First-principles data

At the r2SCAN+rVV10 level, BiIrS [Pca2$_1$] (spin-restricted) shows an enthalpy of formation of -0.34 eV per atom.
At the DFT-r2SCAN level, ordered LiTa$_{0.5}$Nb$_{0.5}$O$_2$ [P$\bar{6}$m2] shows an enthalpy of formation of -2.54 eV per atom.
At the r2SCAN+rVV10 level, Zr$_3$N$_3$IF$_3$ [P$\bar{1}$] shows an enthalpy of formation of -2.46 eV per atom.
According to r2SCAN+U, Na$_2$Mn$_3$F$_{12}$ [P2] has an enthalpy of formation of -2.77 eV per atom.
According to r2SCAN+rVV10, Li$_2$AuBr$_3$ [R$\bar{3}$m] has an enthalpy of formation of -1.15 eV per atom.
According to DFT-r2SCAN, Zr3Os3BeSi2 [P-62m] has an enthalpy of formation of -0.84 eV per atom.
According to DFT-PBE, LaPtPb [P$\bar{6}$2m] has an enthalpy of formation of -0.88 eV per atom.
At the DFT-r2SCAN level, LaRh4In4 [I4/mmm] shows an enthalpy of formation of -0.58 eV per atom.
According to DFT-PBEsol, half-Heusler ThPtSn has an enthalpy of formation of -1.05 eV per atom.
According to DFT-r2SCAN, MoMn$_2$B$_4$ [Immm] has an enthalpy of formation of -0.45 eV per atom.
At the DFT-PBE level, beryllium difluoride [Amm2] shows an enthalpy of formation of -3.23 eV per atom. In the lab, BeF2 (phase not stated) shows a formation enthalpy of -1026.8 kJ/mol (298 K).
According to DFT-PBE, SiB$_3$N$_4$ [P$\bar{3}$m1] has an enthalpy of formation of -1.03 eV per atom.
At the DFT-r2SCAN level, YCrO2S [Imma] shows an enthalpy of formation of -2.53 eV per atom.
According to r2SCAN+U, La2MnMoO6 [P21/c] has an enthalpy of formation of -2.98 eV per atom.
At the r2SCAN+U level, NaLaNiRuO$_6$ [R3] shows an enthalpy of formation of -1.95 eV per atom.
According to r2SCAN+rVV10, Th$_3$Pd$_3$As$_4$ [I$\bar{4}$3d] has an enthalpy of formation of -1.24 eV per atom.
According to DFT-r2SCAN, CaIr$_4$Zn$_2$As$_2$ [I4/mmm] has an enthalpy of formation of -0.48 eV per atom.
At the DFT-PBE level, Na5AgO4 [Cmcm] shows an enthalpy of formation of -0.91 eV per atom.
At the r2SCAN+U+rVV10 level, Ag$_2$MoCl$_6$ [R$\bar{3}$] shows an enthalpy of formation of -0.87 eV per atom.
According to DFT-r2SCAN, lanthanum metaborate [R3] has an enthalpy of formation of -2.96 eV per atom.
According to vdW-DF3-opt2, magnesium selenite [R$\bar{3}$] has an enthalpy of formation of -1.76 eV per atom. When MgSeO3 (phase not stated) is measured, the formation enthalpy is -1.8651 eV/atom (298 K).
At the DFT-r2SCAN level, GdRhAl [Pnma] shows an enthalpy of formation of -0.90 eV per atom.
According to r2SCAN+U, K$_2$HgFe$_2$O$_5$ [P2/c] has an enthalpy of formation of -1.47 eV per atom.
At the DFT-r2SCAN level, VSiB [Pmmm] shows an enthalpy of formation of -0.60 eV per atom.